## RnF4 [P21/c]
r2SCAN+rVV10 results
EFG V_zz (Rn): -554 ×10²¹ V/m²
asymmetry parameter of the electric field gradient at Rn: 0.01

## HoCoO3 [Pnma]
r2SCAN+U results
EFG V_zz (Co): -1.63 ×10²¹ V/m²
asymmetry parameter of the electric field gradient at Co: 0.95
Co quadrupolar coupling constant C_Q (absolute value): 16.5 MHz
highest NQR transition frequency for Co: 3.20 MHz

## trigonal KTl3Mn2Cl9 [P-3m1, no. 164]
r2SCAN+U+rVV10 results
EFG V_zz (K): -2.20 ×10²¹ V/m²
asymmetry parameter of the electric field gradient at K: 0.00
K quadrupolar coupling constant C_Q (absolute value): 3.21 MHz
highest NQR transition frequency for K: 1.60 MHz
EFG V_zz (Mn): 1.22 ×10²¹ V/m²
asymmetry parameter of the electric field gradient at Mn: 0.00

## monoclinic C6H6Cl2CuN4 [P2_1, no. 4]
r2SCAN+rVV10 results
EFG V_zz (Cu): -9.89 ×10²¹ V/m²
asymmetry parameter of the electric field gradient at Cu: 0.08
Cu quadrupolar coupling constant C_Q (absolute value): 52.6 MHz
highest NQR transition frequency for Cu: 26.3 MHz